Computed values

We ran DFT-r2SCAN on tetragonal Ge2 Mn1 Nb5 [P-4m2, tetragonal] and found that its Poisson's ratio (Hill average) is 0.291, its longitudinal speed of sound in a polycrystal is 6.056 km/s, its transverse speed of sound in a polycrystal is 3.288 km/s and its elastic Debye temperature is 432.8 K. We ran DFT-r2SCAN on tetragonal Cr1 K1 Na2 O4 [I-42m, tetragonal] and found that its volume is 14.7 Å³/atom.